Simulation summary

With HSE03, we obtain for Nb3TiCN2 (Immm) a cell volume per atom of 11.7 Å³/atom.